crystal  symmetry  system  functional  remark  result
LaAsTe3  P21/m  uniaxial strain ∥ [100]: +3%  PBE  -  volume 31.8 Å³/atom
ordered TlGaSe0.5Te1.5  Cmcm  -  revPBE  doubtful: it includes the strain energy of another functional's geometry  energy relative to the Fmm2 order -1.125 meV/atom
AgTlSe2  P3m1  -  PBE  -  lowest optical phonon at the zone centre (negative if imaginary) 25.68 cm⁻¹
GeSi2O6  C2  +1.5% equibiaxial strain in (010)  HSE06@PBE  -  computed smallest direct gap 6.393 eV